DFT results

| compound | case | method | calculated band gap Eg [eV] | measured |
|---|---|---|---|---|
| hexagonal NbB2 | shear strain of +3% between the [11-20] and [0001] directions | AM05 | 0.00 | unstrained NbB2 (AlB2 type, P6/mmm): band gap 0 eV (a metal, no gap) |